DFT results

Within DFT (PBEsol), a substitutional silver impurity at the silicon site (AgSi) (site 2 of 2) in monoclinic silica (Cc) (substitution level 1/12) (remark: doubtful: the cell isn't fully relaxed) is found to have a substitution energy of 12.42 eV.

Within optB86b-vdW, a substitutional zinc impurity at the tin site (ZnSn) (site 3 of 3) in monoclinic Mg6Sn5Bi (C2/m) (substitution level 1/10) (remark: doubtful: it includes the strain energy of another functional's geometry) is found to have a substitution energy of 0.28 eV.

Within r2SCAN meta-GGA, a substitutional zinc impurity at the silver site (ZnAg) in trigonal Sc3AgIn2 (P-3m1) (substitution level 1/6) is found to have a substitution energy of -0.11 eV.

Within r2SCAN+rVV10, a substitutional cobalt impurity at the tin site (CoSn) in cubic barium stannate (substitution level 1/8) is found to have a substitution energy of 3.73 eV.